bare CoSi2(111), ending in a Si-Co-Si trilayer, surface Co atom (bonded to 7 Si, and to Mo of the adsorbate; 0.5 Å below the adsorbate-free surface's top heavy atom) beside intact adsorbed MoO2Cl2, coverage 0.91 per nm² by RPBE ΔSCF on r²SCAN+rVV10 geometries (remark: its lab check passed, but had no case like this; partly dissociated, with a bond stretched by over 18%) -> Co 2p3/2 binding energy shift relative to the substrate peak -0.12 eV
pristine Co(0001), surface Co atom (bonded to 9 Co, and to Cl of the adsorbate; 0.1 Å above the adsorbate-free surface's top heavy atom; one of 6 alike) beside reacted Cl2 (split into 2 × Cl (on Co)), coverage 1.19 per nm² by RPBE ΔSCF on r²SCAN+rVV10 geometries (remark: other products may be lower; about the mean of a spin-split line) -> Co 2p3/2 binding energy shift relative to the substrate peak -0.20 eV